TiTaC2 (R-3m) | r²SCAN | rigidity modulus: 223.1 GPa | Young modulus: 536 GPa
lithium scandium rhodium antimonide LiScRhSb (F4̄3m) | r²SCAN | rigidity modulus: 61 GPa | Young modulus: 155 GPa
Cu2ZnO3 (F222) | r2SCAN+U | rigidity modulus: 27 GPa | Young modulus: 75 GPa
potassium copper arsenide KCu₂As (I4₁/amd) | r2SCAN+rVV10 | rigidity modulus: 12 GPa | Young modulus: 32 GPa
LiMnSBr (Pmn21) | r2SCAN+U+rVV10 | rigidity modulus: 11 GPa | Young modulus: 31 GPa
K₃Mn₅Al₂Ge₂O₁₈ (P2₁) | r2SCAN+rVV10 | rigidity modulus: 40 GPa | Young modulus: 101 GPa
intermetallic MnRu₂ (Cmcm) | PBEsol | rigidity modulus: 191 GPa | Young modulus: 482 GPa
barium neodymium silver telluride BaNdAgTe₃ (Cmcm) | r2SCAN+rVV10 | rigidity modulus: 17 GPa | Young modulus: 46 GPa
CuAl2-type FeGe₂ | r²SCAN | rigidity modulus: 88 GPa | Young modulus: 212 GPa
niobium manganese zinc silicide Nb₃Mn₃ZnSi₂ (P6̄2c) | r²SCAN | rigidity modulus: 95 GPa | Young modulus: 236 GPa
Ba₂Sr₂BiSbTe (Pmc2₁) | r2SCAN+rVV10 | rigidity modulus: 13 GPa | Young modulus: 35 GPa
Mg₂Si₂As₃P (C2) | r²SCAN | rigidity modulus: 34 GPa | Young modulus: 87 GPa